bare (0001) face of cobalt, reaction HfCp2Cl2 → C10H9Cl2Hf* + H* (by C-H scission; HfCp2Cl2 = dichlorobis(cyclopentadienyl)hafnium), 0.84 nm² cell by optB88-vdW//r2SCAN+rVV10 (remark: not checked against measurements) -> reaction energy (from the separated reactants to the adsorbed products, with the surface annealed) -1.58 eV
amorphous Si$_3$N$_4$ film surface with NH$_2$ and NH site densities of 4.3 and 4.3 nm⁻², respectively, reaction N-H* + MoCp2H2 → N-MoH2(C5H5)* + CpH (MoCp2H2 = bis(cyclopentadienyl)dihydridomolybdenum) at a full inhibitor layer of acetic acid (bound by AcOH + NH2* → C2H3O2* + NH3; 4.3 per nm²), 1.16 nm² cell by HSE06-D3(BJ)//r2SCAN+rVV10 (remark: not checked against measurements; its edge-sharing tetrahedra may be unusually reactive; one patch of a glass that a learned potential made; other bonds change too; the slab has a lower form) -> reaction energy (from the separated reactants to the adsorbed products) 1.34 eV, reaction energy (from the separated reactants to the separated products) 2.28 eV
bare TiN(100), trimethylgallium adsorbed on a full inhibitor layer of butanethiol (bound by BuSH → C4H9S* + ½ H2; 5.6 per nm²), 1.78 nm² cell by rev-vdW-DF2//r2SCAN+rVV10 (remark: not checked against measurements; its electronic state is in doubt; the reference layer relaxed to a lower form) -> molecular adsorption energy (negative if bound) -0.32 eV
bare (110) face of tungsten, reaction C2F3O* + H2O → C2HF3O + OH* at a full inhibitor layer of CF3COOH (bound by CF3COOH → C2OF3* + O* + ½ H2; 3.4 per nm²), 1.48 nm² cell, gas at 10 Pa by transition-state theory on r2SCAN+rVV10 (remark: this method missed its lab check on layers' densities and losses) -> log10 of the rate constant of desorption of the gaseous product in s⁻¹ (250 °C) 5.1, log10 of the reaction probability per collision (250 °C) -6.5
model native oxide of Mo: a-MoO$_3$, 4.1 OH nm⁻², bis(ethylcyclopentadienyl)ruthenium adsorbed on a full inhibitor layer of ethanol (bound by EtOH + OH* → C2H5O* + H2O; 3.4 per nm²), less one molecule per cell,, 1.46 nm² cell by transition-state theory on r2SCAN+rVV10 (remark: not checked against measurements; one patch of a glass that a learned potential made; the adsorbed precursor is ionized, so this holds only at about one per cell; with estimated vibrations) -> Arrhenius activation energy of molecular desorption (250 °C) 1.13 eV, log10 of the prefactor of molecular desorption in s⁻¹ (250 °C) 18.2, log10 of the rate constant of molecular desorption in s⁻¹ (150 °C) 4.8, log10 of the rate constant of molecular desorption in s⁻¹ (250 °C) 7.4, log10 of the rate constant of molecular desorption in s⁻¹ (350 °C) 9.1
amorphous HfO2 with 6.7 OH per nm², reaction [C5H7O2]* + Hf(MeCp)2Me2 → Me* + [C5H7O2]Hf(MeCp)2Me* (Hf(MeCp)2Me2 = dimethylbis(methylcyclopentadienyl)hafnium) at a full inhibitor layer of acetylacetone (enol) (bound by Hacac + OH* → C5H7O2* + H2O; 3.3 per nm²), less one molecule per cell,, 1.19 nm² cell by r2SCAN+rVV10 (remark: an unconfirmed saddle; one patch of a glass that a learned potential made) -> Bader charge of the reacting O atom at the transition state -1.30 e, Bader charge of the reacting C atom at the transition state -0.56 e
model SiOCH: methylated a-SiO$_2$, 2.8 Si-CH$_3$ nm⁻², 1.4 OH nm⁻², N2H4 adsorbed on a full inhibitor layer of acetic acid (bound by AcOH + OH* → C2H3O2* + H2O; 0.7 per nm²), 1.45 nm² cell by optB88-vdW//r2SCAN+rVV10 (remark: r2SCAN+rVV10 missed its lab check on layers' densities and losses; one patch of a glass that a learned potential made; the slab may have a lower form) -> molecular adsorption energy (negative if bound) -0.60 eV
amorphous Al2O3 with 7.2 OH per nm², carrying the product of O-H* + RuCpEt(CO)2 → O-RuEt(CO)2* + CpH, reaction RuEt(CO)2* + H2 → RuH(CO)2* + C2H6, 1.11 nm² cell, gas at 10 Pa by transition-state theory on ωB97M-V//r2SCAN+rVV10 (remark: not checked against measurements; a higher saddle may lie on the way; one patch of a glass that a learned potential made; the precursor's own reaction is doubtful; the slab has a lower form) -> log10 of the net rate per site in s⁻¹, ignoring competing reactions (150 °C) -2.7, log10 of the net rate per site in s⁻¹, ignoring competing reactions (250 °C) -1.8, log10 of the net rate per site in s⁻¹, ignoring competing reactions (350 °C) -1.1, log10 of the net rate per site in s⁻¹, ignoring competing reactions (450 °C) -0.6
bare (110) face of molybdenum, reaction Ta(NtBu)(NMe2)3 → Ta(NtBu)(NMe2)2* + NMe2* (Ta(NtBu)(NMe2)3 = (tert-butylimido)tris(dimethylamido)tantalum) at a full inhibitor layer of aniline (bound by aniline → C6H6N* + ½ H2; 2.6 per nm²), 1.54 nm² cell, gas at 10 Pa by transition-state theory on r2SCAN+rVV10 (remark: not checked against measurements; from a constrained structure, not a true saddle; with estimated vibrations) -> log10 of the prefactor of the reaction from the adsorbed state in s⁻¹ (250 °C) 9.7, log10 of the rate constant of the reaction from the adsorbed state in s⁻¹ (250 °C) -25.1
disordered RuO$_2$ adlayer on Ru(0001) with surface OH coverage of 3.8 per nm² (model of native RuOx on Ru), trimethylaluminium adsorbed, 1.57 nm² cell by RPBE//r2SCAN+rVV10 (remark: not checked against measurements; a lower, reacted state exists; includes a change of the surface's moments; includes a rearrangement of the surface; its electronic state is in doubt; one patch of a glass that a learned potential made) -> molecular adsorption energy (negative if bound) -0.36 eV
bare Cu(111), reaction HfCp2Me2 → HfC11H13* + CH3* (HfCp2Me2 = bis(cyclopentadienyl)dimethylhafnium) at a full inhibitor layer of 3-hexyne (bound by hexyne → C6H9* + ½ H2; 2.7 per nm²), 1.48 nm² cell by rev-vdW-DF2//r2SCAN+rVV10 (remark: not checked against measurements; a surface atom is drawn up, over an unknown barrier) -> reaction energy (from the separated reactants to the adsorbed products) 2.56 eV
bare (0001) face of ruthenium, reaction Ru(tmm)(CO)3 → Ru(tmm)(CO)2* + CO* (Ru(tmm)(CO)3 = tricarbonyl(trimethylenemethane)ruthenium) at a full inhibitor layer of diethyl sulfide (bound by Et2S → C2H5S* + C2H5*; 2.5 per nm²), 1.57 nm² cell by r2SCAN+rVV10 (remark: the inhibitors move aside, over an unknown barrier) -> Bader charge of the reacting C atom at the transition state 0.57 e
clean NiSi(010) (Pnma setting, b the shortest axis), reaction Hf(NEtMe)4 → C12H31HfN4* + H* (by C-H scission; Hf(NEtMe)4 = tetrakis(ethylmethylamido)hafnium), 2.26 nm² cell by r2SCAN+rVV10 (remark: the slab has a lower form) -> Bader charge of the reacting Ni atom at the transition state -0.32 e, Bader charge of the reacting Si atom at the transition state 0.80 e, Bader charge of the reacting C atom at the transition state 0.13 e, Bader charge of the reacting H atom at the transition state -0.04 e
H/Si(100)-(2×1) at one H per dimer atom, reaction Si-H* + Mo(NtBu)2(NMe2)2 → Si-NMe2* + MoH(NtBu)2(NMe2) (Mo(NtBu)2(NMe2)2 = bis(tert-butylimido)bis(dimethylamido)molybdenum), 2.36 nm² cell, gas at 10 Pa by transition-state theory on r2SCAN+rVV10 (remark: this method missed its lab check on sticking probabilities; a lower path may exist; with estimated vibrations) -> log10 of the net rate per site in s⁻¹, ignoring competing reactions (150 °C) -6.1, log10 of the net rate per site in s⁻¹, ignoring competing reactions (250 °C) -5.4, log10 of the net rate per site in s⁻¹, ignoring competing reactions (350 °C) -4.9, log10 of the net rate per site in s⁻¹, ignoring competing reactions (450 °C) -4.5